- SrAs2Se3S in P1, triclinic, P1-ordered, unlike-pair fraction 41%: PET-MAD-S 1.6 (machine-learned potential) volume per atom 29 Å³/atom
- TaNiCu2 in Pmmn, orthorhombic: SevenNet-l3i5 (machine-learned potential) formation energy -0.1 eV/atom
- perovskite SrVO3: r²SCAN+SOC mean density of states in a window of roughly ±0.2 eV centred on E_F 0.294 states/eV per atom, largest on-site spin moment 1.008 Bohr magnetons, max. abs. orbital moment on a single atom 0.021 Bohr magnetons
- TaAg3 in Fm-3m, cubic: hybrid DFT (HSE06) compression modulus 145 GPa
- Ba2AlO4 in I4/mmm, tetragonal: DFT (r2SCAN) unit cell dimension a 3.942 Å, c-axis length 13.18 Å, ρ 5.929 g cm⁻³, mean NN distance 2.162 Å
- Cr5Mo4Fe in P4/mmm, tetragonal: SevenNet-l3i5 (machine-learned potential) formation energy 0.1 eV/atom
- Ba5Hg in C2/m, monoclinic: hybrid DFT (HSE06) mean density of states in a window of roughly ±0.2 eV centred on E_F 1.076 states/eV per atom, shear modulus (VRH average) 7.10 GPa, aggregate Young's modulus Y (VRH) 17.24 GPa, Poisson's ratio (Hill) 0.214, aggregate compressional wave velocity V_P 2.114 km s⁻¹, transverse sound velocity v_t of the polycrystalline aggregate 1.275 km s⁻¹
- Ge10SiC in Cm, monoclinic, under 2 GPa: hybrid DFT (HSE06) mean density of states in a window of roughly ±0.4 eV centred on E_F 0.051 states/eV per atom
- PtPd3 in Cmmm: EAM (force field) shear modulus (VRH average) 61.12 GPa, aggregate Young's modulus Y (VRH) 169.0 GPa, Poisson's ratio (Hill) 0.383, aggregate compressional wave velocity V_P 4.690 km s⁻¹, transverse sound velocity v_t of the polycrystalline aggregate 2.046 km s⁻¹, elastic-constant Debye temperature T_D 281.3 K
- C7H9NO2Se in P1, triclinic: rVV10 theoretical energy band gap 3.8 eV
- UPd5Al2 in I4/mmm, tetragonal: vdW-DF-cx net magnetization 0.3 μ_B/atom
- hexagonal Sb2Te in P-3m1, trigonal, under +1.5% shear between [11-20] and [1-100]: DFT (r2SCAN) mean density of states in a window of roughly ±0.2 eV centred on E_F 0.072 states/eV per atom